Task: estimate the PBEsol result for TaWMoN3 (P3m1, #156) (+2% biaxial strain in the (0001) plane, other dimensions held).
Answer: calculated band gap 0.0 eV